Computed values

cubic Ir$_7$Ga [Fm$\bar{3}$m]
functional: HSE
longitudinal sound velocity v$_l$ (polycrystalline): 5.505 km/s
v$_t$ (polycrystal): 3.156 km/s
Debye temperature Θ$_D$ from the average sound velocity: 433.1 K